Calculations on MoCl5 adsorbed on a full inhibitor layer of (dimethylamino)trimethylsilane (bound by SiMe3(NMe2) + H* → SiC3H9* + C2H7N; 2.5 per nm²) on amorphous RuO2 film on Ru(0001) bearing 3.8 OH/nm² (model of the native oxide on Ru) (1.57 nm² cell) with rev-vdW-DF2//r2SCAN+rVV10 (remark: not checked against measurements; its electronic state is in doubt; one patch of a glass that a learned potential made) yield a molecular adsorption energy (negative if bound) of -0.60 eV.